First-principles data

* ordered Ga₀.₅Al₀.₅Se (space group #187), (0001) biaxial strain, ε = -1%: PBEsol+D3(BJ) atomic volume 22.9 Å^3/atom
* RbCo3O6 (space group C2/m), -2% biaxial strain in the (010) plane: PBEsol net magnetization 0.20 μ_B/atom
* W3CrO12 (space group Cm), +3% biaxial strain in the (001) plane, other dimensions held: PBEsol strain energy 19.20 meV per atom, avg. in-plane stress (+ = tension) 7.184 GPa
* Sc5BiSe4 (space group Immm): PBEsol elastic Debye temperature θ_D 317.3 K